Calculated properties

K<sub>3</sub>EuV<sub>2</sub>O<sub>8</sub> (P2<sub>1</sub>/m, No. 11) | DFT (r2SCAN) | magnetization M: 0.4 Bohr magnetons per atom
Sc3BiP2 (P63/mmc) | DFT (r2SCAN) | Fermi-level density of states g(E<sub>F</sub>) in the presence of SOC: 0.39 per eV per atom
cubic perovskite BaBiO<sub>3</sub> | DFT (r2SCAN) | plasma frequency ω<sub>p</sub>: 4.06 eV | v<sub>F</sub>,rms: 8.10 ×10⁵ m/s | ρ<sub>0λ</sub> product: 26.1 ×10⁻¹⁶ Ω m²
Hf<sub>3</sub>CrNi<sub>12</sub> (P4/mmm, No. 123) | DFT (r2SCAN) | absolute value of the spin moment μ<sub>S</sub> at the Cr site (SOC included): 2.66 μ_B | spin contribution to the total magnetic moment with SOC: 2.56 μB per formula unit